Simulation summary

formula	system	theory	remark	initial-state E_B(defective) − E_B(pristine) for Mg 2p, averaged over 2 atoms 3.6 Å from the defect center [eV]	ΔE_B(Mg 2p) w.r.t. perfect bulk (initial-state approx., 1 atom, 4.2 Å from defect center) [eV]
MgO	B at the Mg position next to Ga at the Mg position, charge state +2	r²SCAN	such values missed their lab check, which had only other elements	1.01	1.01